Calculations on LaGdY10 in Cm with PBEsol yield a magnetization M of 0.7 μ_B/atom.

With rev-vdW-DF2, we obtain for a nanosheet of CrTaTe4 in Pmn2_1 (1 layer) a magnetization M of 0.5 μ_B/atom.

With PBE, we obtain for a CrLiSSe(11-20) slab in R3m (3.6 Å film) a magnetization M of 0.8 μ_B/atom.

With PBEsol, we obtain for a NiCoFe<sub>2</sub>(001) slab in Cmcm (4.0 Å film) a magnetization M of 2.0 μ_B/atom.

Calculations on YNd in R-3m with LDA (VWN) (remark: not the ground state) yield a magnetization M of 2.1 μ_B/atom.

Calculations on Ni in Fm-3m with PBEsol yield a magnetization M of 0.6 μ_B/atom. Experiment gives it a saturation moment per atom of 0.6 μB (bulk).

Calculations on a PdCo(100) slab in Pmmn (5.3 Å film) with PBEsol yield a magnetization M of 1.1 μ_B/atom.

With optB88-vdW, we obtain for ZnNi<sub>2</sub>Co<sub>2</sub>La in Ama2 a magnetization M of 0.4 μ_B/atom.